First-principles data

With PBE0-D3(BJ)/SMD//B3LYP-D4 with 12 explicit outer waters, we obtain for the reaction [Sc(H2O)7]³⁺ + SO4²⁻ ⇌ [Sc(SO4)(H2O)5]⁺ + 2 H2O in aqueous solution (ligand, in any protonation state: sulfate) (remark: the same calculation in ωB97M-V/SMD missed its lab check; the method's mean absolute error on like measurements is 2.2 log units) a decadic logarithm of the complexation constant at 25 °C of 9.3.
Calculations on the ligand-exchange equilibrium [Cu(H2O)6]²⁺ + C4H13N3 ⇌ [Cu(C4H13N3)(H2O)2]²⁺ + 4 H2O in water (ligand, in any protonation state: diethylenetriamine) with r²SCAN-D4/SMD//B3LYP-D4 with no outer waters (remark: the same calculation in ωB97M-V/SMD missed its lab check; the method's mean absolute error on like measurements is 8.8 log units) yield a decadic logarithm of the complexation constant at 25 °C of 31.1.
With PBE0-D3(BJ)/SMD//B3LYP-D4 with 12 explicit outer waters, we obtain for the formation of [Co(C2H3N3)(H2O)5]²⁺ from [Co(H2O)6]²⁺ and C2H3N3 in aqueous solution with release of H2O (ligand, in any protonation state: 1,2,3-triazole) (remark: the same calculation in ωB97M-V/SMD missed its lab check; the method's mean absolute error on like measurements is 2.2 log units) a decadic logarithm of the complexation constant at 25 °C of 2.0.
Calculations on the aqueous-phase complexation of [MoF4(H2O)2]⁻ with F⁻ yielding [MoF5(H2O)]²⁻ and H2O with ωB97M-V/SMD//B3LYP-D4 with no outer waters (remark: this method missed its lab check; the method's mean absolute error on like measurements is 8.1 log units) yield a decadic logarithm of the complexation constant at 25 °C of 10.9 and a Δ_rG° at 25 °C of -62.3 kJ mol⁻¹.
Calculations on the aqueous-phase ligand exchange equilibrium [In(H2O)6]³⁺ + C2H3N ⇄ [In(C2H3N)(H2O)5]³⁺ + H2O (ligand, in any protonation state: acetonitrile) with ωB97M-V/SMD//B3LYP-D4 with 12 explicit outer waters plus a DLPNO-CCSD(T) correction found without them (remark: the same calculation in ωB97M-V/SMD missed its lab check; the method's mean absolute error on like measurements is 2.3 log units) yield a decadic logarithm of the complexation constant at 25 °C of -1.7.
With PBE0-D3(BJ)/SMD//B3LYP-D4 with no outer waters, we obtain for Cu(C3H4N2)(OH)(aq) + C3H3N2⁻ = Cu(C3H3N2)2⁻ + H2O (ligand, in any protonation state: imidazole) (remark: the same calculation in ωB97M-V/SMD missed its lab check; the method's mean absolute error on like measurements is 8.8 log units) a decadic logarithm of the complexation constant at 25 °C of 7.9.
Calculations on the aqueous equilibrium [GaCl2(H2O)4]⁺ + Cl⁻ ⇌ [GaCl3(H2O)] + 3 H2O with ωB97M-V/SMD//B3LYP-D4 with 12 explicit outer waters plus a DLPNO-CCSD(T) correction found without them (remark: the same calculation in ωB97M-V/SMD missed its lab check; the method's mean absolute error on like measurements is 2.3 log units) yield a decadic logarithm of the complexation constant at 25 °C of 1.8.
Calculations on the aqueous equilibrium [Au(H2O)4]³⁺ + C3H3N2⁻ ⇌ [Au(C3H4N2)(OH)(H2O)2]²⁺ + H2O (ligand, in any protonation state: pyrazole) with r²SCAN-D4/SMD//B3LYP-D4 with no outer waters (remark: the same calculation in ωB97M-V/SMD missed its lab check; the method's mean absolute error on like measurements is 8.8 log units) yield a decadic logarithm of the complexation constant at 25 °C of 53.4.